Computed values

According to r2SCAN+rVV10//rev-vdW-DF2, SiH3SiH2SiH2 on Ni/Si-terminated NiSi(111) with 1.3 iPr-amd nm⁻² preadsorbed (1.54 nm² cell, iPr-amd: N,N'-diisopropylacetamidinate) (remark: the same calculation in rev-vdW-DF2 missed its lab check on clean surfaces) has a formation energy (against SiH4(g) and H2(g)) of -1.17 eV.
At the DD-PBE0 level, interstitial O in amorphous In-Ga-Zn oxide (In:Ga:Zn = 2:3:1) (at a site where it rests at charge 0 as a peroxide ion, with O bonded to In at 2.11 Å, In at 2.17 Å, and O bonded to In at 2.12 Å, In at 2.12 Å, Fermi level at the conduction band minimum, against ½O2) (remark: a learned potential made the glass; not checked against measurements, and a related check on crystals missed; one site in one model; includes a lasting rearrangement of the glass) shows a formation energy (charge -2) of -2.16 eV.
At the HSE06 level, (N2)_i in a-InZnO (In:Zn = 1:5) (at a site beside a void where it rests at charge 0 as an N2 molecule, with N bonded to no metal, and N bonded to no metal, Fermi level at the conduction band minimum, against N2 gas) (remark: a learned potential made the glass; not checked against measurements; without dispersion; one site in one model; includes a lasting rearrangement of the glass) shows a formation energy (charge 0) of 1.92 eV.
According to r2SCAN+rVV10//rev-vdW-DF2, Al(C2H5)Cl adsorbed on Al/Cu-terminated θ-CuAl2(101) (remark: the same calculation in rev-vdW-DF2 missed its lab check) has a formation energy (against Al(s), CH4(g), HCl(g) and H2(g)) of -0.63 eV.
At the HSE06 (relaxed in HSE06) level, interstitial Cl in a non-crystalline In-Ga-Zn mixed oxide (In:Ga:Zn = 1:2:1 by moles of metal) (at a site where it rests at charge -1 as a chloride ion, with Cl bonded to Ga at 2.39 Å, Zn at 2.43 Å, Fermi level at the conduction band minimum, against ½Cl2) (remark: a learned potential made the glass; not checked against measurements; one site in one model; includes a lasting rearrangement of the glass) shows a formation energy (charge -1) of -0.78 eV.
According to r2SCAN, H interstitial near the interface of SiO2 and Si0.75Ge0.25(110) strained to Si (2.2 Å into the Si0.75Ge0.25 from interface 1, bonded to 2 Si at charge +1, bonded to 1 Si at charge -1, Fermi level at the VBM of Si0.75Ge0.25, against H2 molecules) (remark: one site in one model; not checked against measurements) has a formation energy (charge +1) of 0.98 eV, a formation energy (charge 0) of 1.07 eV and a formation energy (charge -1) of 1.61 eV.
At the HISS level, a Si vacancy near the interface of SiO2 on 4H-SiC(1-100) (1.9 Å into the 4H-SiC from interface 1, at a site bonded to 4 C, Fermi level at the VBM of 4H-SiC, against Si) (remark: one site in one model; not checked against measurements) shows a formation energy (charge -1) of 9.85 eV, a formation energy (charge -2) of 12.74 eV, a formation energy (charge -3) of 16.22 eV and a formation energy (charge -4) of 20.39 eV.
At the DD-PBE0 level, interstitial O in a non-crystalline In-Ga-Zn mixed oxide (In:Ga:Zn = 5:1:6 by moles of metal) (at a site where it rests at charge 0 as a peroxide ion, with O bonded to Zn at 1.97 Å, Zn at 1.99 Å, and O bonded to In at 2.15 Å, In at 2.24 Å, Fermi level at the conduction band minimum, against ½O2) (remark: a learned potential made the glass; not checked against measurements, and a related check on crystals missed; a single hole may be bound too weakly; one site in one model; a lower form of another sort isn't counted) shows a formation energy (charge -1) of 0.66 eV.
At the HSE06 level, N on O's site in amorphous InGaZnO4 of low density (4.75 g/cm³) (at an O site originally bonded to Ga at 1.84 Å, In at 2.04 Å, In at 2.11 Å, Fermi level at the conduction band minimum, against ½N2 and ½O2) (remark: a learned potential made the glass; not checked against measurements, and a related check on crystals missed; one site in one model) shows a formation energy (charge +1) of 5.23 eV.
According to r2SCAN+rVV10//rev-vdW-DF2, COOH on O-precovered Ru(0001) (9.8 O/nm²) (1.02 nm² cell) (remark: the same calculation in rev-vdW-DF2 missed its lab check on clean surfaces) has a formation energy (against H2O(g), CH4(g) and H2(g)) of 1.52 eV and a change in adsorption energy from the clean surface (positive if weaker) of 0.42 eV.
At the HISS level, a vacant Si site near the boundary between Si2N2O and a Si(001) substrate (2.3 Å into the Si from interface 1, at a site bonded to 4 Si, Fermi level at the VBM of Si, against Si) (remark: one site in one model; includes a wider rearrangement of the stack; not checked against measurements) shows a formation energy (charge 0) of 3.50 eV.
At the rev-vdW-DF2 level, Ni(CH2CHCH2)Cp adsorbed on Al/Ni-terminated NiAl(110) precovered with 10.7 H per nm² (0.94 nm² cell) (remark: this method missed its lab check on clean surfaces) shows a formation energy (against Ni(CH2CHCH2)Cp(g)) of -0.56 eV and a change in adsorption energy from the clean surface (positive if weaker) of 0.05 eV.
According to optB88-vdW//rev-vdW-DF2, SiH2F adsorbed on the Co/Si-terminated CoSi2(110) surface (remark: the same calculation in rev-vdW-DF2 missed its lab check) has a formation energy (against HF(g), SiH4(g) and H2(g)) of -2.13 eV.
At the HSE06+D3(BJ) level, an S vacancy near the a-SiO2/monolayer-MoS2 interface (1.5 Å into the monolayer MoS2 from interface 1, at a site bonded to 3 Mo, Fermi level at the VBM of monolayer MoS2, against orthorhombic S8) (remark: one site in one model; not checked against measurements) shows a formation energy (charge +1) of 3.50 eV and a formation energy (charge 0) of 3.45 eV.
At the r2SCAN level, a vacant oxygen site near the boundary between (11-20)-oriented ZnO and its amorphous Al2O3 overlayer (2.3 Å into the amorphous Al2O3 from interface 2, at a site bonded to 3 Al, Fermi level at the VBM of ZnO, against O2 molecules) (remark: one site in one model; a nearby site is lower; a lower state of another sort isn't counted; not converged with the cell's size; a lower structure may be missing; not checked against measurements) shows a formation energy (charge +2) of 3.31 eV.
According to rev-vdW-DF2, SiCl adsorbed on Si-terminated Mo3Si(110) precovered with 4.4 Cl per nm² (1.35 nm² cell) (remark: this method missed its lab check on clean surfaces) has a formation energy (against SiH4(g), HCl(g) and H2(g)) of -1.69 eV and a change in adsorption energy from the clean surface (positive if weaker) of -0.18 eV.